Simulation summary

| Compound | Symmetry | Case | Method | Remark | Result |
|---|---|---|---|---|---|
| the gas-phase dissociative ionization e⁻ + Zr(SH)4 → Zr(SH)3 + SH⁺ + 2 e⁻ | - | - | PBE0-D3(BJ)//ωB97X-D3(BJ) | not checked against measurements | minimum energy thermochemically required for the reaction at 0 K 14.15 eV |
| gaseous Si(SiMe3)Cl2 | - | name: dichloro(trimethylsilyl)silicon | ωB97M-V//ωB97X-D3(BJ) | - | Si(3p) character of the hole left by vertical ionisation 59 %; Cl(3p) character of the hole left by vertical ionisation 19 %; Si(3s) character of the hole left by vertical ionisation 10 %; C(2p) character of the hole left by vertical ionisation 5 %; hole-orbital weight outside the occupied free-atom shells (vertical ionization) 5 %; r_rms (ionized orbital, vertical ionization) 2.0 Å |
| oxygen interstitial defect in a-In-Ga-O, In/Ga = 1/5 | - | site relaxing to a peroxide at q = 0, first O: d(O–Ga) = 1.85, 2.34 Å, second O: d(O–Ga) = 1.96 Å, d(O–In) = 2.18 Å | HSE06 | a learned potential made the glass; not checked against measurements, and a related check on crystals missed; a single hole may be bound too weakly; one site in one model; includes a lasting rearrangement of the glass | charge-state transition level (0/-) under the CBM 1.18 eV; charge-state transition level (-/2-) under the CBM 1.81 eV; acceptor ionization energy (0/-) 2.09 eV; charge-state transition level (-/2-) referenced to the VBM 1.45 eV |
| 4H-SiC | - | native C interstitial, 4H polytype, charge -1, spin 1/2, about Cs symmetry, nucleus: Si with 4 C at 1.78 to 1.90 Å, 1.78 Å from the atom with the most spin, the lower in isotropic coupling's size of 2 such | r2SCAN on HSE06 geometries | - | spin density integrated over the atom's Voronoi cell 0.007 electrons |
| self-trapped holes (a peroxide at charge +2) in amorphous In-Ga-Zn oxide (In:Ga:Zn = 3:1:1) | - | on atoms within a few Å of an O site at the top of the valence band, originally bonded to Ga at 1.83 Å, Zn at 2.03 Å, In at 2.10 Å | HSE06 | a learned potential made the glass; not checked against measurements, and a related check on crystals missed; a single hole may be bound too weakly; one site in one model | effective U parameter (correlation energy) -0.15 eV |
| a-HfO2 with a surface OH coverage of 6.7 per nm² | - | tetrakis(tert-butoxo)hafnium adsorbed on a full inhibitor layer of (dimethylamino)trimethylsilane (bound by SiMe3(NMe2) + H* → SiC3H9* + C2H7N; 2.5 per nm²), in-plane cell area 1.19 nm² | r2SCAN+rVV10 | not checked against measurements; crowded by its periodic images; one patch of a glass that a learned potential made | molecular adsorption energy (negative if bound) -0.98 eV |
| H-terminated Si(111) (one H per top Si atom) with 3.5 HF per nm² adsorbed | - | 1.15 nm² slab cell | r2SCAN+rVV10 | a rebuilt layer, which a real surface needn't reach; from a provisional projection | initial-state average ICOHP of the back bonds to Si left unbroken, for surface Si that gains 1 added H neighbours -5.54 eV; bond-averaged ICOHP for intact back bonds from surface Si with 1 added H to neighboring Si, after modification -5.58 eV |
| CuAl2 | I4/mcm | Al vacancy | PBEsol + dilute-defect thermodynamics | not checked against measurements | E_f,eff (low T, stoichiometric composition) 1.36 eV |
| single gas-phase pair of neutral Pd and Sb atoms | - | lowest electronic state found, relative to the separated-atom limit | scalar-relativistic LDA | not checked against measurements | E_int at R = 1.4 Å 41.84 eV; E_int at R = 1.5 Å 25.43 eV; E_int at R = 1.6 Å 14.62 eV; E_int at R = 1.8 Å 3.237 eV; E_int at R = 2 Å -1.242 eV; E_int at R = 2.2 Å -2.710 eV |
| amorphous Al2O3 with 7.2 OH per nm², carrying the product of MoF6 → MoF5* + F* (with one of the surface's O pulled off it and onto the Mo in the product's settled form, so that the unit has no bond to the surface) | - | H2 adsorbed, in-plane cell area 1.11 nm² | r2SCAN+rVV10 | not checked against measurements; one patch of a glass that a learned potential made; the precursor's own reaction is doubtful; the slab has a lower form | molecular adsorption energy (negative if bound) -0.11 eV |
| amorphous phase of Al3Lu | - | quenched from the melt | r2SCAN on PBEsol geometries | a learned potential made the glass | DOS at the Fermi level 0.44 states/(eV atom); energy above the Pm-3m crystal 0.194 eV/atom |
| α-cristobalite SiO2(101) with 4.9 single silanols per nm² | - | surface O atom (bonded to H and Si, and to Ti of the adsorbate; level with the adsorbate-free surface's top heavy atom) beside intact adsorbed TiI4, coverage 0.61 per nm² | r2SCAN on r2SCAN+rVV10 geometries | - | ground-state Bader charge of O -1.50 e; Bader charge on O in the core-hole state, including the charge of the hole -1.09 e |
| Ga2O3 in the amorphous phase | - | O atom (bonded to 3 Ga; 3.39 Å from the defect) at interstitial H (charge +1; as a hydroxyl; nearest metals Ga at 2.3 Å, Ga at 2.3 Å, Ga at 2.8 Å, Ga at 2.8 Å and Ga at 3.2 Å) | r2SCAN | not checked against measurements; a learned potential made the glass; without the cell's charged background, about 0.2 eV higher per unit of positive charge; with the core hole its sign may differ | initial-state O 1s core-level binding energy shift relative to the O average in the defect-free film 0.43 eV; O 1s BE shift (initial state only, same atom, defective minus pristine) 0.13 eV |
| a-InGaZnO4 cooled at a rate of 3 × 10¹² K/s | - | O atom (bonded to 2 In and 1 Zn; 1.82 Å from the defect) at interstitial H (charge -1; as a hydroxyl; nearest metals In at 2.5 Å, In at 2.5 Å, In at 2.7 Å, Zn at 2.8 Å and Zn at 2.8 Å) | r2SCAN | not checked against measurements; a learned potential made the glass; it may ionize in a larger cell; metals trap two of the electrons, and in HSE06 such forms are almost never as stable as charge +1; includes a lasting rearrangement of the glass; without the cell's charged background, about 0.2 eV higher per unit of positive charge; with the core hole its sign may differ | initial-state O 1s core-level binding energy shift relative to the O average in the defect-free film -0.38 eV; O 1s BE shift (initial state only, same atom, defective minus pristine) 0.37 eV |
| the reaction CH3NC(CH3)(O)NCH3* + O* → CH3NC(CH3)(O)NCH2* + OH* on Co(0001) | - | - | rev-vdW-DF2 | this method missed its lab check | activation barrier with respect to the separately adsorbed reactants 1.26 eV |
| amorphous Ga-Zn oxide (Ga:Zn = 1:1) | - | Zn atom (neighbours O at 1.93, 1.94, 1.95 and 2.05 Å; nearest metal Zn at 2.86 Å; 5.04 Å from the defect) at an O vacancy (charge +1; the missing O was bonded to 2 Ga and 1 Zn; nearest metals Ga at 1.8 Å, Zn at 2.1 Å, Ga at 2.6 Å, Zn at 3.2 Å and Ga at 3.5 Å) | LAK on r2SCAN geometries | a learned potential made the glass; this form is never the stable one in HSE06 | s-orbital spin population in the atom's PAW sphere 0.003 electrons; p-projected spin density integrated over the atomic PAW sphere 0.004 electrons; net spin of d character in the atom's projector augmented-wave sphere 0.004 electrons |
| non-crystalline In–Ga–Zn oxide with [In]:[Ga]:[Zn] = 1:2:1 | - | O atom (bonded to 1 In, 1 Ga and 1 Zn; 3.81 Å from the defect) at an O vacancy holding two H (charge 0; as two H on metals; the missing O was bonded to 1 In, 2 Ga and 1 Zn; nearest metals Ga at 1.8 Å, Ga at 2.1 Å, In at 2.1 Å, Zn at 2.6 Å and Zn at 3.6 Å) | r2SCAN | such values missed their lab check; a learned potential made the glass; the sign means little, as η is near 1 | electric quadrupole coupling constant C_Q of the O-17 nucleus 4.21 MHz; quadrupole asymmetry parameter η 0.99 |
| bare TiN(100) slab | - | reaction MoO2Cl2 → MoO2Cl* + Cl* at a full inhibitor layer of hexafluoroacetylacetone (enol) (bound by Hhfac → C5HO2F6* + ½ H2; 2.8 per nm²), in-plane cell area 1.78 nm² | optB88-vdW//r2SCAN+rVV10 | not checked against measurements; an unconfirmed saddle | TS energy relative to separated reactants 0.44 eV; E_TS(inhibited) − E_TS(uninhibited), each at its best site 3.92 eV |
| YZnGe | P63/mmc, no. 194 | DFT-r2SCAN optimised crystal structure | r2SCAN+SOC | - | Fermi velocity averaged over the Fermi surface 5.79 ×10⁵ m/s |
| amorphous In-Zn oxide (In:Zn = 1:2) | - | Zn atom (bonded to 4 O; 2.61 Å from the defect) at interstitial H (charge +1; as a hydroxyl; nearest metals Zn at 2.4 Å, Zn at 2.6 Å, Zn at 2.6 Å, Zn at 2.6 Å and Zn at 2.7 Å) | r2SCAN | not checked against measurements; a learned potential made the glass; the structure isn't a minimum in HSE06; without the cell's charged background, about 0.2 eV higher per unit of positive charge; with the core hole its sign may differ | initial-state Zn 1s core-level binding energy shift relative to the Zn average in the defect-free film 0.34 eV; Zn 1s BE shift (initial state only, same atom, defective minus pristine) 0.07 eV |
| amorphous In-Ga-Zn oxide (In:Ga:Zn = 4:2:3) | - | O atom (bonded to 1 In and 3 Zn; 2.79 Å from the defect) at interstitial H (charge -1; as H on metal; nearest metals In at 1.7 Å, In at 2.4 Å, In at 3.1 Å, Zn at 3.3 Å and Zn at 3.6 Å) | r2SCAN | not checked against measurements; a learned potential made the glass; usually not the lowest form at this charge; without the cell's charged background, about 0.2 eV higher per unit of positive charge; with the core hole its sign may differ | initial-state O 1s core-level binding energy shift relative to the O average in the defect-free film -0.32 eV; O 1s BE shift (initial state only, same atom, defective minus pristine) -0.46 eV |
| splitting of the Ge–H bond in Ge(GeH3)2F–H (a cluster mimicking Ge) by molecular water under aqueous conditions | - | associative reaction in pure water with 3 more waters included explicitly | ωB97M-V/SMD//B3LYP-D4 | this method missed its lab check; no saddle was found, so a constrained structure stands in for it | free energy of the Ge–O bond-forming transition state TS1 relative to the isolated reactants at 25 °C 23.5 kJ/mol |
| CH3N(CH)CH2CN(CH3)CH3/Ni(111) | - | - | rev-vdW-DF2 | - | closest C(ads)–Ni(surf) contact 1.85 Å; closest N(ads)–Ni(surf) contact 2.01 Å; largest C-N bond length inside the adsorbate 1.48 Å; d_C–C of the adsorbed species 1.53 Å |
| interstitial Mg atom in normal-density a-SiO2 generated by bond switching | - | Fermi energy at midgap | PBEsol on r2SCAN geometries | not checked against measurements; the glass is a bond-switching model | q of the most stable charge state 2 e |